Calculated properties

Zr5N2 (C2/c, no. 15), Cu interstitial defect | r2SCAN | binding energy of an extra copper atom to the host lattice: -1.37 eV | V(host + one Cu atom) − V(host): 14.1 Å^3 | change in the cell's net magnetic moment due to a single copper interstitial: 0.00 μ_B
Mg2RhZn3 (R-3m, no. 166), (11-23) surface plane | r2SCAN | workfunction: 4.11 eV
LiTl3O2 (C2/m, no. 12) | r2SCAN | ρ: 8.81 g/cm^3 | energy relative to competing phases: 16 meV atom⁻¹ | crystal binding energy relative to isolated atoms: 3.22 eV/atom
antiferroelectric orthorhombic PbHfO3 | HSE06 | magnetization M: 0.00 μB/atom